PBE0-D3(BJ)/SMD//B3LYP-D4 with no outer waters gives the formation of [TaO(C9H6NO)(OH)3]⁻ and 2 H2O from [TaO(OH)4(H2O)]⁻ and C9H7NO in water (ligand, in any protonation state: 8-hydroxyquinolinate) (remark: not checked against measurements, and ωB97M-V/SMD's mean absolute error on binding constants is 9.3 log units) a decadic logarithm of K_eq at 25 °C of 7.7.
r²SCAN predicts that a Zn atom (bonded to 4 O; 3.14 Å from the defect) at an O vacancy (charge +2; the missing O was bonded to 1 Ga and 2 Zn; nearest metals Zn at 2.4 Å, Zn at 2.5 Å, Ga at 3.0 Å, Zn at 3.1 Å and Ga at 3.3 Å) in a-InGaZnO (In:Ga:Zn = 1:1:2) (remark: such values missed their lab check; a learned potential made the glass) has a ⁶⁷Zn quadrupolar coupling constant C_Q of 20.7 MHz and an EFG tensor asymmetry of 0.73.
HSE predicts that Se substituted for the threefold N of a dangling bond backed by two Si and one Ga, near the interface of Si3N4 with the polar faces of Al0.25Ga0.75N (a-Si3N4, 1.4 Å from interface 1 on metal-polar Al0.25Ga0.75N(0001)) (remark: one site in one model) has an integrated spin density in charge state 0 of 0.00 μB, a d(Se–Si), shortest bond of the Se atom, q = 0 of 2.294 Å and a net atomic charge on the Se atom from IAO population analysis, charge state 0 of -0.10 e.
r²SCAN gives Si substituting for Mo at the tetragonal MoSi2(110)/Ti-terminated TiN(111) coincidence interface (most open Mo lattice site, one antisite per 0.71 nm² of interface, 4:9 surface-cell coincidence, 0.1° rotation between lattices, TiN strain 0.9% / 0.6%) (remark: not checked against measurements; an idealized interface, with no sites tried inside the TiN) an impurity segregation energy with respect to a substitutional lattice site in bulk MoSi2 (negative if bound) of -3.77 eV.
PBEsol ΔSCF on r²SCAN+rVV10 geometries predicts that a Hf atom (in C6H18HfN3; bonded to 3 N, and to 2 N of the surface) of the adsorbed product of the step N-H* + Hf(NMe2)4 → N-Hf(NMe2)3* + HNMe2 on GaN(10-10), with one NH2 on each top Ga and one H on each top N (coverage 1.01 per nm²) (remark: its lab check passed, but had no case like this; its calibration, in a metal, may not carry over; the product may have lower forms; less sure for a transition metal in a compound) has a binding energy E_b of the hafnium 4f7/2 level with respect to the vacuum level of the surface without adsorbates (calibrated to one measured line) of 18.71 eV.
HSE predicts that an Al vacancy near the interface of pseudomorphic Al0.25Ga0.75N on GaN(0001) (4.2 Å into the Al0.25Ga0.75N from interface 1, the Ga face, (0001), of GaN against Al0.25Ga0.75N, at a site bonded to 4 N) (remark: one site in one model; the defect moves or rebonds away from this site; this method missed its lab check) has an isotropic part of the 14N hyperfine tensor at the atom with the largest spin, charge state +4 of 33.7 MHz.
r²SCAN predicts that V_Si near the interface of SiO2 on the 4H polytype of SiC, (11-20) face (6.8 Å into the 4H-SiC from interface 1, at a site bonded to 4 C, Fermi level at the VBM of 4H-SiC, against Si) (remark: one site in one model; not checked against measurements) has a formation energy, charge state -1 of 8.52 eV, a formation energy, charge state -2 of 10.63 eV, a formation energy, charge state -3 of 13.13 eV and a formation energy, charge state -4 of 16.07 eV.
optB88-vdW//PBE0-D3(BJ) predicts that the gas-phase reaction Zn(C2H5)2 → Zn(CH3CH) + C2H6 (remark: not checked against measurements) has a molar reaction enthalpy at 298 K of 233.7 kJ/mol.
LAK on r²SCAN geometries predicts that an In atom (bonded to 6 O at 2.08 to 2.56 Å) in a-InGaO (In:Ga = 3:1) (defect-free quenched configuration #6) (remark: such values missed their lab check, which had only other elements; a learned potential made the glass; the sign means little, as η is near 1) has a ¹¹⁵In C_Q of -174 MHz.
HSE gives an Y(Ca) center in Ca1 F2 [Fm-3m] (μ_tot(q = 0) = 1 μB, μ_tot(q = -1) = 0 μB, q = 0 in a metastable atomic configuration) (remark: one charge is never the lowest (negative U)) a mass-weighted structural difference ΔQ = (Σ m_i ΔR_i²)^½ between charge states 0 and -1 of 2.74 amu^½ Å and a ΔR_max between charge states 0 and -1 of 0.37 Å.
PBEsol on HSE06 geometries predicts that the (Zr(Si)–P(Si)) defect complex in alpha-quartz SiO2 (charge 0, spin 1/2, about C1 symmetry, nucleus: Si with 4 O at 1.61 to 1.63 Å, 3.02 Å from the atom with the most spin) (remark: this charge is never the stable one; the isotropic part lacks core polarization) has an isotropic HFCC of ²⁹Si of -34.5 MHz and a ²⁹Si anisotropic hyperfine parameter b (with A∥ = a + 2b) of -2.93 MHz.
PBEsol ΔSCF on r²SCAN+rVV10 geometries predicts that an N atom (bonded to 2 C and Si, and to Mo of the surface) of intact adsorbed SiH2(NMe2)2 on adsorbate-free Mo(110) (θ = 0.89 nm⁻²) (remark: not checked against measurements) has a core-level N 1s binding-energy shift (relative to N bonded to 2 C and Si in gaseous SiH2(NMe2)2, after adding the adsorbate-free surface's work function) of -0.39 eV.